First-principles data

Task: estimate the optB86b-vdW+SOC result for Mn5Ge(100) (space group #65) (t_film = 3.7 Å) (remark: doubtful).
Answer: computed electronic band gap 0.0 eV

Task: estimate the TM result for PtTa2(101) (space group #139) (t_film = 13.7 Å).
Answer: computed electronic band gap 0.0 eV